Calculated properties

[r2SCAN] Na3PtGa3O8 (R-3m, rhombohedral): V/N = 11.1 A^3/atom
[r2SCAN] TlCd2PaO6 (R3, rhombohedral): V/N = 14.4 A^3/atom